| Crystal | System | Theory | Remark | Result |
|---|---|---|---|---|
| Si<sub>44</sub>N<sub>62</sub>H<sub>26</sub> supercell representing amorphous SiN:H with 20 at% H | reaction Si-N + HF → Si-F + H-N of one molecule with one Si-N bond, at one 1.8 Å bond picked as typical, with the attacked Si bonded to 4 N, and the leaving N to 3 Si at angles of 113° and 140° to the bond, with the molecule beside it, before it reacts | r2SCAN+rVV10 | the glass is a bond-switching model | Bader atomic charge Q of the attacked silicon centre 3.08 e; Bader charge of the leaving nitrogen -2.30 e; net Bader charge on the reacting molecule's F -0.82 e; net Bader charge on the transferring H 0.72 e |
| Si<sub>30</sub>C<sub>10</sub>O<sub>55</sub>H<sub>30</sub> model of organosilicate glass (SiCOH) with a methyl-to-silicon ratio of 1:3 | reaction Si-CH3 + H2 → Si-H + CH4 of one molecule with one Si-CH3 bond, at one 1.84 Å bond picked for a low transition state, with the attacked Si bonded to 3 O and 1 C, and the leaving C to 3 H and 1 Si at angles of 109°, 110° and 115° to the bond, with the molecule beside it, before it reacts | r2SCAN+rVV10 | the glass is a bond-switching model | Bader atomic charge Q of the attacked silicon centre 3.15 e; Bader charge of the leaving carbon -0.79 e; AIM charge on the attacking hydrogen atom from the reactant molecule -0.01 e; net Bader charge on the transferring H 0.01 e |
| Si<sub>4</sub>O<sub>5</sub>N<sub>2</sub> in the amorphous state | reaction Si-N + HF → Si-F + H-N of one molecule with one Si-N bond, at one 1.71 Å bond picked as typical, with the attacked Si bonded to 1 O and 3 N, and the leaving N to 3 Si at angles of 113° and 119° to the bond, at the transition state | r2SCAN+rVV10 | a learned potential made the glass; the attacked bond doesn't fully break | Bader atomic charge Q of the attacked silicon centre 3.14 e; Bader charge of the leaving nitrogen -2.19 e; net Bader charge on the reacting molecule's F -0.79 e; net Bader charge on the transferring H 0.59 e |
| a-SiO<sub>2</sub> (1 OH per 6 Si, Si<sub>36</sub>O<sub>75</sub>H<sub>6</sub> supercell) | reaction Si-OH + H2 → Si-H + H2O of one molecule with one Si-OH bond, at one 1.62 Å bond picked for a low transition state, with the attacked Si bonded to 4 O, and the leaving O to 1 H and 1 Si at an angle of 114° to the bond, at the transition state | r2SCAN+rVV10 | the glass is a bond-switching model; the highest of 2 saddles | Bader atomic charge Q of the attacked silicon centre 3.20 e; Bader charge of the leaving oxygen -1.40 e; AIM charge on the attacking hydrogen atom from the reactant molecule -0.57 e; net Bader charge on the transferring H 0.52 e |
| methylated silica glass (SiCOH) with equal numbers of methyl groups and Si atoms (simulation cell Si<sub>22</sub>C<sub>22</sub>O<sub>33</sub>H<sub>66</sub>) | reaction Si-O + HBr → Si-Br + H-O of one molecule with one Si-O bond, at one 1.64 Å bond picked for a low transition state, with the attacked Si bonded to O at 1.62, O at 1.64, O at 1.65 and C at 1.84 Å, and the leaving O to 2 Si at an angle of 127° to the bond, with the molecule beside it, before it reacts | r2SCAN+rVV10 | the glass is a bond-switching model | Bader atomic charge Q of the attacked silicon centre 3.14 e; Bader charge of the leaving oxygen -1.62 e; net Bader charge on the reacting molecule's Br -0.29 e; net Bader charge on the transferring H 0.26 e |
| amorphous SiOCN (hydrogen content 11 at.%, cell composition Si<sub>40</sub>O<sub>40</sub>N<sub>18</sub>C<sub>10</sub>H<sub>14</sub>) | reaction Si-N + H2O → Si-OH + H-N of one molecule with one Si-N bond, at one 1.73 Å bond picked as typical, with the attacked Si bonded to 2 O, 1 N and 1 C, and the leaving N to 3 Si at angles of 116° and 118° to the bond, with the molecule beside it, before it reacts | r2SCAN+rVV10 | the glass is a bond-switching model | Bader atomic charge Q of the attacked silicon centre 3.09 e; Bader charge of the leaving nitrogen -2.32 e; net Bader charge on the reacting molecule's O -1.25 e; net Bader charge on the transferring H 0.63 e |
| organosilicate glass (SiCOH) with two methyl groups to three Si (modelled as Si27C18O45H54) | reaction Si-CH3 + H2O → Si-OH + CH4 of one molecule with one Si-CH3 bond, at one 1.84 Å bond picked as typical, with the attacked Si bonded to 3 O and 1 C, and the leaving C to 3 H and 1 Si at angles of 109°, 110° and 113° to the bond, with the molecule beside it, before it reacts | r2SCAN+rVV10 | the glass is a bond-switching model | Bader atomic charge Q of the attacked silicon centre 3.15 e; Bader charge of the leaving carbon -0.76 e; net Bader charge on the reacting molecule's O -1.26 e; net Bader charge on the transferring H 0.63 e |
| organosilicate glass (SiCOH) with 25% of the bridging O atoms replaced by CH<sub>2</sub> (Si<sub>32</sub>C<sub>16</sub>O<sub>48</sub>H<sub>32</sub> supercell) | reaction Si-O + HF → Si-F + H-O of one molecule with one Si-O bond, at one 1.62 Å bond picked as typical, with the attacked Si bonded to 4 O, and the leaving O to 2 Si at an angle of 144° to the bond, in the product | r2SCAN+rVV10 | the glass is a bond-switching model | Bader atomic charge Q of the attacked silicon centre 3.29 e; Bader charge of the leaving oxygen -1.49 e; net Bader charge on the reacting molecule's F -0.86 e; net Bader charge on the transferring H 0.67 e |